{"compound": "Sb2AsS2", "system": "neutral As monovacancy (V(As)) in a sheet, 30-atom supercell", "method": "r²SCAN", "vertical distance between the top and bottom atoms [Å]": 2.669, "average outward displacement of the defect's nearest neighbors [Å]": -0.411, "largest host-atom relaxation distance [Å]": 0.614}
{"compound": "CuC2NH2Br", "system": "Te-on-Br substitution (Te(Br)) in a sheet, 25% Te-doped", "method": "r²SCAN", "vertical distance between the top and bottom atoms [Å]": 4.177, "average nearest-neighbor distance at the 3-coordinate dopant site [Å]": 2.518, "relative change in area per atom [%]": 0.273}
{"compound": "ZnPS3", "system": "neutral P monovacancy (V(P)) in a sheet, 30-atom supercell", "method": "HSE06", "vertical distance between the top and bottom atoms [Å]": 4.484, "average outward displacement of the defect's nearest neighbors [Å]": -0.387, "largest host-atom relaxation distance [Å]": 1.876}
{"compound": "Pt4S3Se5", "system": "neutral S monovacancy (V(S)) (site 2 of 3) in a sheet, 36-atom supercell", "method": "HSE06", "vertical distance between the top and bottom atoms [Å]": 2.855, "average outward displacement of the defect's nearest neighbors [Å]": -0.019, "largest host-atom relaxation distance [Å]": 0.092}
{"compound": "Mg2Ga2S2Se3", "system": "Cl-on-S substitution (Cl(S)) in a sheet, 25% Cl-doped", "method": "r²SCAN", "vertical distance between the top and bottom atoms [Å]": 12.82, "average distance from the impurity site to its closest neighbour [Å]": 2.565, "relative change in area per atom [%]": 0.966}
{"compound": "InGa2Te3", "system": "neutral Ga-on-Te antisite (site 6 of 6) in a sheet, 36-atom cell", "method": "PBEsol", "vertical distance between the top and bottom atoms [Å]": 5.707, "average outward displacement of the defect's nearest neighbors [Å]": -0.308, "largest host-atom relaxation distance [Å]": 0.539}
{"compound": "NbW2S5Te", "system": "neutral S monovacancy (V(S)) (site 4 of 5) in a sheet, 27-atom supercell", "method": "r²SCAN", "vertical distance between the top and bottom atoms [Å]": 3.625, "average outward displacement of the defect's nearest neighbors [Å]": 0.174, "largest host-atom relaxation distance [Å]": 0.567}
{"compound": "HfTeSe4", "system": "Y-on-Hf substitution (Y(Hf)) in a sheet, 16.7% Y-doped", "method": "r²SCAN", "vertical distance between the top and bottom atoms [Å]": 3.306, "average nearest-neighbor distance at the 6-coordinate dopant site [Å]": 2.854, "relative change in area per atom [%]": 0.677}
{"compound": "TeSe2", "system": "neutral Se monovacancy (V(Se)) in a sheet, 36-atom supercell", "method": "r²SCAN", "remark": "doubtful: the cells may differ in a second way, such as a distortion that only some of them made, so their differences needn't come from the stated change", "vertical distance between the top and bottom atoms [Å]": 3.493, "largest host-atom relaxation distance [Å]": 0.385}
{"compound": "HfZrS2Se2", "system": "Bi-on-Zr substitution (Bi(Zr)) in a sheet, 16.7% Bi-doped", "method": "r²SCAN", "vertical distance between the top and bottom atoms [Å]": 3.266, "average nearest-neighbor distance at the 6-coordinate dopant site [Å]": 2.823, "relative change in area per atom [%]": 0.979}
{"compound": "Sb2S3", "system": "neutral antisite Sb on the S sublattice (Sb(S)) (3-fold site) in a sheet, 30-atom supercell", "method": "PBEsol", "vertical distance between the top and bottom atoms [Å]": 5.496, "average outward displacement of the defect's nearest neighbors [Å]": -0.026, "largest host-atom relaxation distance [Å]": 0.142}
{"compound": "PtSnNb2S8", "system": "neutral S vacancy (site 1 of 8) in a sheet, 36-atom cell", "method": "r²SCAN", "vertical distance between the top and bottom atoms [Å]": 3.374, "average outward displacement of the defect's nearest neighbors [Å]": 0.540, "largest host-atom relaxation distance [Å]": 0.744}
{"compound": "HfSeTe", "system": "neutral Hf monovacancy (V(Hf)) (next to 3 Se and 3 Te) in a sheet, 27-atom supercell", "method": "r²SCAN", "vertical distance between the top and bottom atoms [Å]": 3.983, "average outward displacement of the defect's nearest neighbors [Å]": 0.179, "largest host-atom relaxation distance [Å]": 0.780}
{"compound": "Ge2SeTe", "system": "Br-on-Se substitution (Br(Se)) in a sheet, doped with 11.1% bromine, biaxially strained in-plane by +0.75%", "method": "PBEsol", "vertical distance between the top and bottom atoms [Å]": 3.074, "average nearest-neighbor distance at the 3-coordinate dopant site [Å]": 2.975, "relative change in area per atom [%]": 0.000}
{"compound": "TaS2", "system": "N-on-S substitution (N(S)) in a sheet, 12.5% N-doped", "method": "r²SCAN", "vertical distance between the top and bottom atoms [Å]": 3.086, "average nearest-neighbor distance at the 3-coordinate dopant site [Å]": 2.009, "relative change in area per atom [%]": -1.830}
{"compound": "OsO2Cl2", "system": "neutral Os-on-Cl antisite in a sheet, 20-atom cell", "method": "r²SCAN", "vertical distance between the top and bottom atoms [Å]": 5.747, "average outward displacement of the defect's nearest neighbors [Å]": -0.198, "largest host-atom relaxation distance [Å]": 3.524}
{"compound": "GaAlSe3", "system": "neutral Se vacancy (next to 2 Al and 1 Ga) in a sheet, 60-atom cell", "method": "r²SCAN", "vertical distance between the top and bottom atoms [Å]": 7.243, "average outward displacement of the defect's nearest neighbors [Å]": -0.040, "largest host-atom relaxation distance [Å]": 0.648}
{"compound": "In3GaSe3S", "system": "neutral antisite S on the In sublattice (S(In)) (next to 1 Ga and 3 Se) in a sheet, 32-atom supercell", "method": "HSE06", "vertical distance between the top and bottom atoms [Å]": 5.547, "average outward displacement of the defect's nearest neighbors [Å]": -0.066, "largest host-atom relaxation distance [Å]": 0.713}
{"compound": "BiSb2GaSe6", "system": "neutral Sb monovacancy (V(Sb)) (5-fold site) in a sheet, 20-atom supercell", "method": "PBEsol", "vertical distance between the top and bottom atoms [Å]": 7.459, "average outward displacement of the defect's nearest neighbors [Å]": -0.324, "largest host-atom relaxation distance [Å]": 1.225}
{"compound": "RhTeCl", "system": "neutral antisite Cl on the Te sublattice (Cl(Te)) in a sheet, 36-atom supercell", "method": "r²SCAN", "vertical distance between the top and bottom atoms [Å]": 2.774, "average outward displacement of the defect's nearest neighbors [Å]": 0.001, "largest host-atom relaxation distance [Å]": 0.218}
{"compound": "Hf4ZrSe8Te2", "system": "neutral antisite Zr on the Hf sublattice (Zr(Hf)) (site 2 of 4) in a sheet, 30-atom supercell", "method": "PBEsol", "vertical distance between the top and bottom atoms [Å]": 3.740, "average outward displacement of the defect's nearest neighbors [Å]": 0.018, "largest host-atom relaxation distance [Å]": 0.022}
{"compound": "ReTe2", "system": "neutral Te monovacancy (V(Te)) (site 1 of 4) in a sheet, 36-atom supercell", "method": "HSE06", "vertical distance between the top and bottom atoms [Å]": 4.267, "average outward displacement of the defect's nearest neighbors [Å]": -0.013, "largest host-atom relaxation distance [Å]": 0.186}
{"compound": "YBr3", "system": "neutral antisite Br on the Y sublattice (Br(Y)) in a sheet, 32-atom supercell", "method": "r²SCAN", "vertical distance between the top and bottom atoms [Å]": 3.368, "average outward displacement of the defect's nearest neighbors [Å]": 0.053, "largest host-atom relaxation distance [Å]": 0.097}
{"compound": "Rb2MgHF3", "system": "(100)-oriented film, approximately 10 Å in thickness, {100}-oriented in the parent tetragonal frame, thallium in place of the outermost rubidium", "method": "PBEsol", "vertical distance between the top and bottom atoms [Å]": 8.119, "first-neighbor distance from a substitutional site to the film's host atoms [Å]": 2.821}
{"compound": "Ga2TeS", "system": "neutral Ga monovacancy (V(Ga)) (next to 1 Ga, 2 S and 1 Te) in a sheet, 32-atom supercell", "method": "r²SCAN", "vertical distance between the top and bottom atoms [Å]": 5.301, "average outward displacement of the defect's nearest neighbors [Å]": -0.261, "largest host-atom relaxation distance [Å]": 1.285}
{"compound": "TlHCl2", "space_group": "P21/m", "system": "free-standing 2D crystal, 2L", "method": "r2SCAN+rVV10", "vertical distance between the top and bottom atoms [Å]": 19.09, "average spacing between adjacent layers [Å]": 10.40}
{"compound": "CdAt2", "system": "neutral Cd monovacancy (V(Cd)) in a sheet, 36-atom supercell", "method": "r²SCAN", "vertical distance between the top and bottom atoms [Å]": 3.645, "average outward displacement of the defect's nearest neighbors [Å]": 0.055, "largest host-atom relaxation distance [Å]": 0.100}
{"compound": "Hf2VS4Te2", "system": "neutral S monovacancy (v(S)) (next to 1 Hf and 2 V) in a sheet, 27-atom supercell", "method": "r²SCAN", "vertical distance between the top and bottom atoms [Å]": 3.918, "average outward displacement of the defect's nearest neighbors [Å]": 0.429, "largest host-atom relaxation distance [Å]": 0.566}
{"compound": "Hf2PtSe3Te3", "system": "neutral Te monovacancy (V(Te)) (site 1 of 3) in a sheet, 27-atom supercell", "method": "r²SCAN", "vertical distance between the top and bottom atoms [Å]": 3.746, "average outward displacement of the defect's nearest neighbors [Å]": 0.102, "largest host-atom relaxation distance [Å]": 0.516}
{"compound": "LiYbO2", "system": "(001)-oriented film, approximately 7 Å thick", "method": "PBEsol", "remark": "doubtful", "vertical distance between the top and bottom atoms [Å]": 4.894}
{"compound": "SnZnSeTe", "system": "neutral Zn monovacancy (V(Zn)) in a sheet, 36-atom supercell", "method": "r²SCAN", "vertical distance between the top and bottom atoms [Å]": 5.171, "average outward displacement of the defect's nearest neighbors [Å]": -0.151, "largest host-atom relaxation distance [Å]": 1.593}
{"compound": "GeS", "system": "neutral S monovacancy (V(S)) in a sheet, 32-atom supercell", "method": "HSE06", "vertical distance between the top and bottom atoms [Å]": 1.370, "average outward displacement of the defect's nearest neighbors [Å]": -0.288, "largest host-atom relaxation distance [Å]": 0.300}